Calculated properties

Formula, Symmetry, System, Functional, Remark, Result, measured
fcc zirconium(110) surface, -, 14.2 Å thick film, DFT (r2SCAN), -, E_surf 1.7 J/m², "Zr (α (hcp), P63/mmc): mean surface energy 1.9 J/m²"
Ag₃CuF₈, R3̄m, "Cd(Cu), 1/4 substitution", hybrid DFT (HSE06), doubtful: it includes the strain energy of another functional's geometry, substitution energy E_sub -1.6 eV, -
Ca₈Bi₅S, I4̄, -, optB88-vdW, -, density of states N(E) averaged over approximately E_F ± 0.4 eV 0.430 states/eV per atom, -
Ba₂SrCaSe₃S, Pm, -, DFT (r2SCAN), doubtful, average electron effective mass 0.43 m_0, -
Pr₂BiO₂(100) surface, I4/mmm, 5.9 Å thick film, DFT (PBEsol), -, E_surf 0.9 J/m², -
Pt₈Sb, C2/m, -, DFT (r2SCAN), -, volume per atom 16 Å^3/atom, -
lithia(010) surface, Pnma, 4.6 Å thick film, PBEsol+D3, doubtful: it includes the strain energy of another functional's geometry, E_surf 1.4 J/m², -
V₂IrCoSi₂, Pm, -, DFT (r2SCAN), -, cell length a 6.819 Å; b-axis length 3.919 Å; lattice parameter c 13.03 Å, -
Rb₃KS₂, P4̄m2, "Bi(S), 1/8 substitution", SCAN0, doubtful, computed width of the largest electronic gap close to E_F 1.752 eV, -
SnTeS4, P2/m, "sheet, 4 layers", rVV10, -, computed min. direct gap 0.956 eV, -
Li₂BaCaP₂(112̄0) surface, P3̄m1, 6.6 Å thick film, hybrid DFT (HSE06), -, computed min. direct gap 1.459 eV, -
Hf3Zr2S8Te2, P-3m1, "Cl substituting for S (site 1 of 4), 1 in 32", r²SCAN+D3(BJ), -, substitution energy E_sub 0.0 eV, -